Simulation summary

| Compound | Symmetry | Case | Functional | Remark | Result |
|---|---|---|---|---|---|
| (100) Bi4Ti4Hf surface | I4/m, #87 | terminated by Bi over Ti | r2SCAN meta-GGA | - | electron work function 4.0 eV |
| Cu2BaGeS4 | P3121, #152 | copper-on-germanium antisite | r2SCAN with HSE06 band edges | further charges may be stable | unpaired electron number in the q = -2 state 1; unpaired electron number in the q = -3 state 0.00 |
| SrZnPF | P4/nmm | F on P's site, in the growth that favours it most | r2SCAN with HSE06 band edges | further charges may be stable | E_form (EF at midgap) 1.83 eV |
| (101) Ca10Si6F surface | I-42m, #121 | terminated by a half-occupied layer of SiF over Ca | r2SCAN meta-GGA | - | mean tensile surface stress (τ11 + τ22)/2 -0.1 N/m |
| (010) Al2Cs2As2O7 surface | Imm2, #44 | terminated by a half-occupied layer of Cs2O over AlO, from the bulk band edges | r2SCAN meta-GGA | - | conduction band minimum below the vacuum level 0.4 eV |
| LaV0.5Ti0.5O3 | Pnma, #62 | random-alloy phase | HSE06 hybrid DFT | - | calculated bandgap energy 1.0 eV |
| (001) RuSc3C4 surface | C2/m, #12 | terminated by Sc over Sc, 2 C and Ru and, on the other side, terminated by Sc over 2 C and Ru | r2SCAN meta-GGA | - | average surface energy 2.20 J/m2; half the trace of the mean surface stress tensor (tensile positive) 1.4 N/m |
| Zn2TeSe | Cm, #8 | selenium vacancy, site 2a at 0.93 0 0.29 | DD-RSH-CAM | further charges may be stable | charge-state transition level (0/+2) referenced to the VBM 1.05 eV; charge-state transition level (0/+2) under the CBM 1.54 eV; charge-state transition level (-2/0) referenced to the VBM 1.97 eV; charge-state transition level (-2/0) under the CBM 0.62 eV |
| AgIn3As2Se2 | P-4m2 | - | r2SCAN+rVV10 | - | closest In–As contact distance 2.62 angstrom; closest In–Se contact distance 2.62 angstrom; closest Ag–Se contact distance 2.63 angstrom |
| (001) Sn4Zn2Ca3 surface | C2/m, #12 | terminated by ZnSn over Ca | r2SCAN meta-GGA | - | mean tensile surface stress (τ11 + τ22)/2 1.2 N/m |
| Y2TiVO6 | P21/c | (001) surface, ending in half a plane of Y2O2 over 2 O, TiV, 2 O, Y2O2 and 2 O, from the bulk band edges | r2SCAN+U | - | ionization potential 2.0 eV |
| heideite (Ti2FeS4) | - | (20-1) surface plane, terminated by S over Ti | r2SCAN meta-GGA | - | outward relaxation of surface S atoms relative to the slab center 0.06 angstrom |
| Mg0.5Cu0.5WO4 | P2/c, #13 | random-alloy phase | r2SCAN meta-GGA | - | mean abs. μ_spin in Cu spheres 0.70 μ_B |
| Li2MoO4 | R-3 | (11-20) surface, ending in O over 2 O | r2SCAN meta-GGA | - | outward relaxation of surface O atoms relative to the slab center -0.13 angstrom |
| (20-1) Bi2Sr2O2Se3 surface | C2/m, #12 | terminated by Se over Bi, from the bulk band edges | HSE06 hybrid DFT | - | conduction band minimum below the vacuum level 3.4 eV |
| (001) Ca4Sb2S surface | I-42d, #122 | terminated by a half-occupied layer of S over 2 Ca, from the bulk band edges | r2SCAN+rVV10 | - | conduction band minimum below the vacuum level 2.2 eV |
| (001) Pd3MgCa3 surface | Cmcm, #63 | terminated by a half-occupied layer of Mg over Pd | r2SCAN meta-GGA | - | surface energy σ 1.0 J/m2 |
| AlGa2N3 | Imm2, #44 | aluminum vacancy, in the growth that favours it most | r2SCAN with HSE06 band edges | - | ΔEf(q = +3) with the Fermi energy at the VBM 4.42 eV; ΔEf(q = +2) with the Fermi energy at the VBM 5.37 eV; ΔEf(q = 0) with the Fermi energy at the VBM 7.06 eV; ΔEf(q = -1) with the Fermi energy at the VBM 8.91 eV; ΔEf(q = -2) with the Fermi energy at the VBM 11.10 eV; ΔEf(q = -3) with the Fermi energy at the VBM 14.07 eV |
| tolovkite (IrSbS) | P213 | (110) surface, ending in S over Ir, from the bulk band edges | HSE06 hybrid DFT | - | ionization potential 5.6 eV |
| NiRh2Se4 | C2/m | (100) surface, ending in 2 Se over Rh and, on the other side, ending in Ni over 2 Se | r2SCAN meta-GGA | - | average surface energy 0.63 J/m2; half the trace of the mean surface stress tensor (tensile positive) 1.4 N/m |
| Ni9Mg2Y | R-3m, #166 | Mg–Y exchange defect, charge: 0 | r2SCAN meta-GGA | - | energy cost of swapping two nearby atoms 0.79 eV |
| (010) Y3SiTe2 surface | Immm, #71 | terminated by Y3SiTe2 over Y3SiTe2 | r2SCAN+rVV10 | - | surface energy σ 0.7 J/m2 |
| KTP-type RbTiO5P | - | native oxygen interstitial | r2SCAN with HSE06 band edges | - | charge-state transition level (-2/0) referenced to the VBM 3.51 eV; charge-state transition level (-2/0) under the CBM 1.28 eV |
| La2PtAl6Si4 | R-3m | (0001) surface, ending in Al over Si | r2SCAN meta-GGA | - | electron work function 4.2 eV |